| compound | case | theory | remark | result |
|---|---|---|---|---|
| α-cristobalite SiO2(101) surface with 4.9 single silanol groups per nm² | band of the bend of OH bonded to Si (mixed with the motion of the slab's own bonds; Si-O stretch of OH bonded to Si; 2 modes per cell) at the reacting site before the step O-H* + SiH2I2 → O-SiH2I* + HI, 1.6 nm² surface cell | rev-vdW-DF2 | such values missed their lab check in r2SCAN+rVV10 | harmonic wavenumber (intensity-weighted mean) 976 cm-1 |
| Si(111), with one H on each top Si atom | band of the rock of CH3 bonded to N (mixed with the rock of CH3 bonded to C; the higher in wavenumber of 2 such; 3 modes per cell) at the reacting site after the step Si-H* + Hf(NEtMe)4 → Si-Hf(NEtMe)3* + HNEtMe, 1.2 nm² cell | r²SCAN+rVV10 | the product may have lower forms | harmonic wavenumber (intensity-weighted mean) 1237 cm-1 |
| bare α-Al2O3(0001) | band of the rock of CH3 bonded to Si (the highest in wavenumber of 3 such; 3 modes per cell) at the reacting site after the step SiMe3(NMe2) → SiMe3* + NMe2*, 1.4 nm² cell | rev-vdW-DF2 | such values missed their lab check in r2SCAN+rVV10; the product may have lower forms | harmonic wavenumber (intensity-weighted mean) 854 cm-1 |
| hydroxylated monoclinic HfO2(-111), with 2.3 terminal OH and 2.3 bridging OH per nm² | band of the bend of OH bonded to two Hf (mixed with the skeletal bend at OH bonded to two Hf; symmetric Hf-O stretch of OH bonded to two Hf; the 5th highest in wavenumber of 5 such; 2 modes per cell) at the reacting site before the step O-H* + O-HfCl3* → (O)2HfCl2* + HCl (earlier: HfCl4 binds at O-H and loses Cl as HCl), 1.3 nm² cell | PBEsol | such values missed their lab check in r2SCAN+rVV10; less sure, as it couples to atoms that were held | harmonic wavenumber (intensity-weighted mean) 481 cm-1 |
| β-Si3N4 | C(N)-C(Si) complex, charge -3, C1 symmetry, local vibrational mode: the 2nd highest of 2 found about its light atoms, in a phonon gap | r2SCAN | its lab check passed, but had no case like this; further local modes may be missing; may lie within the host's longitudinal optical band | harmonic wavenumber 765 cm-1; harmonic wavenumber (¹³C in place of ¹²C at both of the defect's C) 753 cm-1 |
| wurtzite GaN | S(N)-N(i) complex, charge 0, Cs symmetry, local vibrational mode: the highest of 4, shared by the defect's N and S | RPBE at r²SCAN's lattice | - | harmonic wavenumber 917 cm-1 |
| gaseous BO2 | name: boron dioxide | ωB97X-D3(BJ) | - | harmonic wavenumber (mode 1 of 4 in ascending order) 421 cm-1; harmonic wavenumber (mode 2 of 4 in ascending order) 510 cm-1; harmonic wavenumber (mode 3 of 4 in ascending order) 1085 cm-1; harmonic wavenumber (mode 4 of 4 in ascending order) 1101 cm-1 |